formula  space group  system  functional  orientationally averaged effective hole mass (harmonic average) [m₀]
HfZrTiS6  R3  two-dimensional structure, 2-layer stack  r2SCAN+D3(BJ)  0.247
WMoSe3Te  Pmc21  -  GLLB-SC  1.026